First-principles data

Task: estimate the HISS result for CePdP [P63/mmc].
Answer: calculated band gap 0.0 eV

Q: What does WC give for B2NP [I-42d]?
A: The calculated band gap is 2.3 eV.

Task: estimate the hybrid DFT (HSE06) result for NiCu2Sn4 [C2/m] (+1% axial strain in the [001] direction).
Answer: calculated band gap 0.0 eV

Q: What does DFT (LDA) give for Zr3VO [Pm-3m]?
A: The calculated band gap is 0.0 eV.

Q: What does hybrid DFT (HSE06) give for Sr4Zn [I4/m]?
A: The calculated band gap is 0.0 eV.

Q: What does hybrid DFT (HSE06) give for SO2 [Ama2]?
A: The calculated band gap is 5.8 eV.

Q: What does hybrid DFT (HSE06) give for Ga2AlN2As [P3m1] (P = 4 GPa)?
A: The calculated band gap is 0.0 eV.

Task: estimate the mTASK result for half-Heusler HfPtGe [F-43m] (+2.4% uniaxial strain along [001]).
Answer: calculated band gap 1.5 eV

Q: What does RS-DDH give for K2TiCl6 [P-3m1]?
A: The calculated band gap is 4.6 eV.

Task: estimate the WC result for ordered Ga0.25Al0.75P0.75As0.25 [Amm2].
Answer: calculated band gap 1.2 eV

Experiment gives WSe2 (P63/mmc) at ambient pressure a band gap of 1.16 eV (single crystal, indirect, photocurrent spectroscopy).
Q: What does r2SCAN+D3(BJ) give for 2H-WSe2 [P6_3/mmc] (P = 1.5 GPa)?
A: The calculated band gap is 1.0 eV.

Q: What does HSEsol give for Y2ScMg [P4mm]?
A: The calculated band gap is 0.0 eV.

Task: estimate the hybrid DFT (HSE06) result for AgCuGa2O4 [P-6m2] (-1.2% biaxial strain parallel to (0001)).
Answer: calculated band gap 1.7 eV

Q: What does RS-DDH give for ordered Sn0.5Si0.5O2 [Cmmm]?
A: The calculated band gap is 4.8 eV.

Q: What does r2SCAN0 give for Au2ZnSiS4 [Pmn2_1] (ε_biax = -3.6% in the (001) plane, all other strains zero)?
A: The calculated band gap is 3.3 eV.

Q: What does LDA+SOC give for SrMgZrPt2 [I-4m2]?
A: The calculated band gap is 0.0 eV.